According to r²SCAN+rVV10, a neutral yttrium antisite on the zinc site in intermetallic Y3ZnGa2 (P-3m1) (36 atoms per supercell, pure elements as reference) has an E_f of 1.64 eV. At the PET-OMat-S (machine-learned potential) level, a neutral missing nickel atom (3-fold site) in HfTi2Ni2Si3 (hafnium titanium nickel silicide) (Pm) (32 atoms per supercell, pure elements as reference) shows an E_f of 1.20 eV. According to r2SCAN, a neutral palladium antisite on the silicon site in BaPdSnSi2 (barium palladium tin silicide) (I4mm) (25 atoms per supercell, pure elements as reference) has an E_f of -0.16 eV. At the SevenNet-0 (machine-learned potential) level, a neutral tin antisite on the titanium site (8-fold site) in Ti5Sn3O (titanium tin oxide) (P63/mcm) (36 atoms per supercell, pure elements as reference) shows an E_f of 2.31 eV.